Calculations on rhombohedral CH₆F₆N₃As (R3̄m) (6 GPa) with HSE06+D3(BJ) yield a calculated Eg (direct) of 5.229 eV.
Calculations on rock-salt CaO (uniaxial strain ε = +1.2% along [110]) with HSE06 yield a calculated Eg (direct) of 5.693 eV, a strain energy Es of 1.191 meV atom⁻¹ and a σ_uniaxial (tensile > 0) of 2.290 GPa. In the lab, unstrained CaO (NaCl structure, Fm-3m) shows a smallest direct gap of 6.88 eV (2 K, at X).
Calculations on trigonal Ga₂Al₂NP₃ (P3m1) (uniaxial strain ε = +3% along [0001]) with HSE06 yield a calculated Eg (direct) of 0.632 eV, a strain energy Es of 8.936 meV atom⁻¹ and a σ_uniaxial (tensile > 0) of 5.615 GPa.
Calculations on tetragonal Nb₂Co₂GaBi (I4̄2d) with r2SCAN0 yield a calculated Eg (direct) of 2.104 eV.